DFT results

Formula	Case	Theory	Remark	C_Q (e²qQ/h) of ⁶⁷Zn [MHz]
InGaZnO4 (amorphous, quench rate = 270 K/ps)	Zn atom (bonded to 4 O at 1.91 to 2.03 Å), quenched sample no. 2, free of defects	r2SCAN with semicore states	such values missed their lab check; a learned potential made the glass	16.8